First-principles data

Calculations on a neutral Si vacancy (6-fold site) in Ge3Si3N8 [R-3m] (28-atom cell, from the pure elements) with PET-OMat-S (machine-learned potential) yield a formation energy of 9.0 eV.

With MACE-MPA-0 (machine-learned potential), we obtain for Ta2HfC3 [P-3m1, no. 164] a volume of 12 Å³ per atom.

With PBE, we obtain for a neutral indium-on-aluminum antisite defect in AlGaIn2O6 [R3, no. 146] (40-site supercell, all Δμ = 0 relative to the elemental phases) a formation energy of 4.1 eV.

Calculations on a substitutional vanadium impurity at the titanium site in titanium orthosilicate [Cmmm, no. 65] (1/4 substitution) with PBE yield a lattice constant a of 6.290 Å, a lattice constant b of 6.328 Å, a lattice constant c of 2.791 Å, a mean distance from the doped site to its 6 nearest neighbours of 1.936 Å and a change in volume per atom of -1.085 %.

Calculations on the (11-20) surface of NiAuSn2 [P-3m1] (4.2 Å film) with PBE yield a density of states within about 0.2 eV of the Fermi level of 0.432 states/eV per atom.

With PBEsol, we obtain for HfMgB4 [Pmmm, no. 47] a formation energy of -0.6 eV per atom.

Calculations on a delafossite copper indium oxide(11-20) slab [R-3m, no. 166] (5.0 Å thick) with r²SCANh yield an electron affinity of 3.7 eV.

Calculations on a substitutional copper impurity at the cobalt site (6-fold site) in Co7Ti4Ge6 [Im-3m, no. 229] (1/14 substitution) with PBE (remark: doubtful) yield a density of states within about 0.4 eV of the Fermi level of 0.792 states/eV per atom.

Calculations on a ZnCd2STe2(010) slab [Cm, no. 8] (6.6 Å thick) with PBE0@PBE yield a theoretical band gap of 3.1 eV.

With PBEsol, we obtain for lanthanum lutetium oxide [P21/m, no. 11] a theoretical smallest direct gap of 3.966 eV. In experiments on LaLuO3 (perovskite, Pnma), the optical gap is 5.6 eV.

Calculations on a gamma-CuTi(100) slab (9.4 Å thick) with PBEsol yield a density of states within about 0.2 eV of the Fermi level of 0.862 states/eV per atom.

Calculations on a neutral vacancy on the aluminum sublattice (next to 2 As and 2 P) in Al3PAs2 [Imm2, no. 44] (30-site supercell, all Δμ = 0 relative to the elemental phases) with r2SCAN yield a formation energy of 5.0 eV.

Calculations on wolframite indium orthotantalate [P2/c, no. 13] with HSE06@PBE yield a theoretical smallest direct gap of 5.639 eV.

Calculations on SnZrSrBaO6 [F-43m, no. 216] with HSE06 yield a theoretical band gap of 6.3 eV.

With r²SCAN+SOC, we obtain for a neutral vacancy on the nitrogen sublattice (next to 1 Hf, 3 Ti and 2 Zr) in Ti4ZrHfN6 [C2/m, no. 12] (24-site supercell, all Δμ = 0 relative to the elemental phases) (remark: doubtful: it includes the strain energy of another functional's geometry) a formation energy of 3.2 eV.

Calculations on Al3Ga4BN4As4 [P3m1, no. 156] with r2SCAN yield a density of states within about 0.4 eV of the Fermi level of 0.099 states/eV per atom.

With r2SCAN, we obtain for CoMnBa2O6 [P-3m1, no. 164] a density of 6.011 g/cm³, a mean distance to the nearest neighbour of 2.076 Å, a lattice constant a of 5.682 Å, a lattice constant c of 4.787 Å, a mean distance from Co to its 6 nearest neighbours of 1.881 Å and a mean distance from Mn to its 6 nearest neighbours of 1.900 Å.

Calculations on a neutral vacancy on the molybdenum sublattice in NiMoP [P-62m, no. 189] (27-site supercell, all Δμ = 0 relative to the elemental phases) with PBE (remark: doubtful: it includes the strain energy of another functional's geometry) yield a formation energy of 0.3 eV.

With PBEsol+D3(BJ), we obtain for CaH2GeO4 [I-42d, no. 122] (remark: doubtful: it includes the strain energy of another functional's geometry) a formation energy of -2.0 eV per atom.

With PBE, we obtain for the (0001) surface of beta-Ge3N4 [P63/m] (4.6 Å film) an electron affinity of 5.8 eV.

With PBEsol, we obtain for HfSiC2 [Cmc21] (under +1.5% of biaxial strain in the (10-10) plane (on the ordered crystal's own axes)) a lattice constant a of 3.396 Å, a lattice constant b of 5.725 Å and a lattice constant c of 10.87 Å.

Calculations on an IrSbS(110) slab [Pmn21, no. 31] (12.1 Å thick) with LAK yield an ionization potential of 5.0 eV.

Calculations on a neutral vacancy on the tellurium sublattice (6-fold site) in a sheet of antimony tritelluride (supercell of 45 atoms at an in-plane biaxial strain of -2%) with PW91 yield a theoretical gap between filled and empty levels of 0.000 eV.

Calculations on a sheet of Mo3SeS5 with HSE06@PBE (remark: doubtful) yield an ionization potential of 6.1 eV.

With PBE, we obtain for a neutral Ru vacancy in FeSi-type RuSi [P213] (32-atom cell) a mean outward shift of the defect site's first shell of neighbours of -0.069 Å and a largest shift of a host atom of 0.174 Å.

With HSE06@PBE, we obtain for ordered Ga0.5Al0.5As [Cm, no. 8] a theoretical band gap of 1.7 eV.

Calculations on an isolated sheet of HfSSe [P3m1, no. 156] (2-layer slab) with PBE+D3(BJ) yield a cleavage energy of 0.4 J/m².

With LAK, we obtain for AgLa [Pm-3m, no. 221] a density of states within about 0.4 eV of the Fermi level of 0.984 states/eV per atom.

With HSE06@PBE, we obtain for a corundum-type indium sesquioxide(0001) slab [R-3c, no. 167] (4.9 Å thick) an ionization potential of 6.7 eV. Experimentally, In2O3 (Ia-3) has an ionisation energy of 8.15 eV.

Calculations on a neutral vacancy on the ruthenium sublattice in PdRuSi4 [R-3m, no. 166] (24 atoms/cell) with r2SCAN yield a mean outward shift of the defect site's first shell of neighbours of -0.183 Å and a largest shift of a host atom of 1.406 Å.

Calculations on a SiCO4(110) slab [C2221, no. 20] (4.5 Å thick) with HSE06 yield a theoretical band gap of 8.3 eV.

With PET-OMat-S+D3(BJ) (machine-learned potential), we obtain for a sheet of InSe [R3m] (1 layer) a formation energy of -0.4 eV per atom.